Calculated properties

HSE06 hybrid DFT predicts that SnYAs2 [P4/mmm] has a calculated E$_{gap}$ of 0.00 eV. HSE06 hybrid DFT predicts that TaPt8 [I4/mmm] (+1.6% uniaxial strain along [100]) has a calculated E$_{gap}$ of 0.00 eV.